the sublimation 1/2 Al2(C7H17N2)2H4(s) → AlC7H19N2(g) (C7H17N2 has SMILES CN(C)CC(C)(C)C[NH-]) (molecular solid, P21/c, 2 f.u. per primitive cell, assumed isostructural with the gallium analogue) was studied in rev-vdW-DF2 (remark: this method missed its lab check on differences between like compounds; this functional's sublimation energies depend on the pseudopotentials), where its vibrationless sublimation energy Δ_subE at 0 K equals 121.1 kJ/mol and its heat of sublimation at 298 K (approximated as static energy − 2RT) equals 116.1 kJ/mol.